At the r2SCAN+U level, VAl₃O₆ (R3, #146) shows a lowest optical phonon frequency of 266 cm⁻¹.

At the r2SCAN+U level, monoclinic gadolinium molybdate shows a lowest optical phonon frequency of 48 cm⁻¹.

At the r2SCAN+rVV10 level, BiNaTe₂ (I4₁/amd, #141) shows a lowest optical phonon frequency of -73 cm⁻¹ and a highest optical phonon frequency for q → 0 including the nonanalytic term of 173 cm⁻¹.

According to r2SCAN+rVV10, BiCuTe2 (P3m1) has a lowest optical phonon frequency of 41 cm⁻¹ and a highest optical phonon frequency for q → 0 including the nonanalytic term of 164 cm⁻¹.

According to r2SCAN+U+rVV10, WLuO₄ (P-1, #2) has a lowest optical phonon frequency of 89 cm⁻¹, a highest optical phonon frequency for q → 0 including the nonanalytic term of 846 cm⁻¹, a total bandwidth of hyperbolic dispersion of 611 cm⁻¹ and a lowest polar phonon frequency of 93 cm⁻¹.

At the r2SCAN+U level, V₂Al₄O₉ (P-3c1, #165) shows a lowest optical phonon frequency of 83 cm⁻¹.

At the r2SCAN level, LiInCr4S8 (F-43m) shows a lowest optical phonon frequency of 112 cm⁻¹.

At the r2SCAN+rVV10 level, tin telluride (SnTe) (Pnma, #62) shows a lowest optical phonon frequency of 21 cm⁻¹ and a highest optical phonon frequency for q → 0 including the nonanalytic term of 149 cm⁻¹.